When a ligand-exchange intermediate for NiCl<sub>2</sub>(g) + Al(CH<sub>3</sub>)<sub>3</sub>(g) → Ni(CH<sub>3</sub>)Cl(g) + Al(CH<sub>3</sub>)<sub>2</sub>Cl(g) (S = 1, with both the original and the newly formed bonds) is calculated with ωB97X-V, the Ni-Al distance (additional bond between the two reactants) is 2.34 Å, the Ni-Al Mayer bond order (additional bond between the two reactants) is 0.29, the Ni-C distance (additional bond between the two reactants) is 2.23 Å, the Ni-C Mayer bond order (additional bond between the two reactants) is 0.46, the total Hirshfeld charge on the first reactant's atoms is -0.15 e and the net spin population on the first reactant's atoms is 1.80.